First-principles data

Compound & System & Theory & Remark & Result \\
\hline
reduced-density amorphous InGaZnO4 (ρ = 4.75 g cm⁻³) & O atom (bonded to 4 Zn; 3.66 Å from the defect) at an O vacancy holding one H (charge -1; as H on metal; the missing O was bonded to 1 In and 3 Zn; nearest metals Zn at 1.7 Å, In at 2.0 Å, Zn at 2.3 Å, Zn at 3.1 Å and Zn at 3.2 Å) & DFT (r2SCAN) & not checked against measurements; a learned potential made the glass; it may ionize in a larger cell; metals trap two of the electrons, and in HSE06 such forms are almost never as stable as charge +1; without the cell's charged background, about 0.2 eV higher per unit of positive charge; with the core hole its sign may differ & initial-state O 1s core-level shift (CLS) from the mean O binding energy in the defect-free film 0.18 eV; initial-state O 1s core-level binding energy shift relative to the same atom in the defect-free structure 0.16 eV \\
α-cristobalite SiO2(101) surface with 4.9 single silanols/nm² & etch step (*CH2)SiF2(CH3) + H2O(g) → *CH3 + SiF2(CH3)(OH)(g) (H2O breaking the last Si-C back bond), 1.63 nm² surface cell & r2SCAN+rVV10 & charges from the smooth valence density & atoms-in-molecules charge on the reacting carbon atom in the transition structure -1.28 e; atoms-in-molecules charge on the reacting silicon atom in the transition structure 3.04 e; atoms-in-molecules charge on the reacting oxygen atom in the transition structure -1.41 e; atoms-in-molecules charge on the reacting hydrogen atom in the transition structure 0.54 e \\